First-principles data

When the tin tungsten oxide SnWO$_{5}$ (No. 107) is calculated with PBEsol, the volume is 19.0 Å³ per atom. We ran PBE on Ti$_{2}$HfCN$_{2}$ (No. 156) and found that its density of states within about 0.2 eV of the Fermi level is 0.367 states/eV per atom. When ordered Sn$_{0.25}$Ge$_{0.25}$Si$_{0.5}$O$_{2}$ (No. 6) is calculated with PBEsol (remark: doubtful: it includes the strain energy of another functional's geometry), the energy of formation is -2.15 eV per atom. When the barium zirconium tin oxide Ba$_{4}$ZrSnO$_{8}$ (No. 12) is calculated with rigid-ion Morse (force field), the shear modulus (Hill average) is 51.60 GPa, the Young's modulus (Hill average) is 133.1 GPa, the Poisson's ratio (Hill average) is 0.290, the longitudinal speed of sound in a polycrystal is 5.263 km/s, the transverse speed of sound in a polycrystal is 2.862 km/s and the elastic Debye temperature is 371.9 K. We ran GW (G0W0 from PBE) on InGa2P3 (P3m1) (-2% uniaxial strain along [0001]) and found that its theoretical smallest direct gap is 1.784 eV. We ran LDA on PdSe$_{2}$O$_{5}$ (No. 15) and found that its theoretical smallest direct gap is 0.794 eV. We ran r2SCAN on WSiGe (P3212) (+1.5% uniaxial strain along [0001], other dimensions held) and found that its energy relative to the unstrained cell is 3.872 meV/atom and its uniaxial stress, positive in tension is 5.660 GPa. In the lab, unstrained ScN (Fm-3m) shows a Debye temperature of 721 K. We ran r2SCAN on scandium mononitride (ScN) (No. 186) (in the InN lattice) and found that its elastic constant C33 is 135.4 GPa, its elastic constant C44 is 61.94 GPa, its Poisson's ratio (Hill average) is 0.278, its longitudinal speed of sound in a polycrystal is 7.555 km/s, its transverse speed of sound in a polycrystal is 4.192 km/s and its elastic Debye temperature is 556.5 K. When zincblende mercuric selenide (No. 216) (biaxial ε$_{∥}$ = -2.4%, (111) plane) is calculated with PBEsol+D3(BJ)-ATM, the lowest optical phonon at the zone centre (negative if imaginary) is 136.7 cm⁻¹. When Zn2SSe (R3m) (-0.8% uniaxial strain along [0001]) is calculated with PBEsol, the energy relative to the unstrained cell is 0.506 meV/atom and the uniaxial stress, positive in tension is -0.872 GPa. Experiment gives unstrained TiO2 (anatase, I41/amd) an electronic permittivity of 6.25 (single crystal, from square of refractive index), a refractive index of 2.54 (at 589 nm, mean of principal indices) and a size of the birefringence of 0.073 (at 589 nm). When anatase (titania) (biaxial ε$_{∥}$ = -2%, (001) plane) is calculated with PBEsol+D3(BJ), the lowest optical phonon at the zone centre (negative if imaginary) is 137.4 cm⁻¹, the mean electronic relative permittivity is 6.559, the long-wavelength refractive index (mean over directions) is 2.561 and the birefringence (extraordinary less ordinary index) is -0.132. We ran LAK on WNb (Pm-3m) (at 4 GPa) and found that its density of states within about 0.2 eV of the Fermi level is 0.682 states/eV per atom and its mean Fermi velocity is 7.102 10⁵ m/s.